Calculated properties

Within r²SCAN+rVV10, the magnesium aluminum telluride MgAl2Te4 (space group R-3m) (temperature: 300) is found to have a LTC in the direction of easiest heat flow at 300 K from the phonon Boltzmann equation at the r2SCAN level of 9.01 W/m·K, an average LTC at 300 K excluding isotope scattering, from r2SCAN Boltzmann transport calculations of 6.80 W/m·K, a four-phonon contribution to the total scattering rate of heat-carrying phonons at 300 K (BTE, r2SCAN) of 12.0 %, a thermal-conductivity-weighted median phonon mean free path at 300 K from r2SCAN BTE calculations of 39.5 nm, an a-axis lattice thermal conductivity at 300 K (r2SCAN, phonon BTE) of 9.01 W/m·K and a lattice thermal cond. κ_latt ∥ b (T = 300 K, r2SCAN, Boltzmann eq.) of 9.01 W/m·K.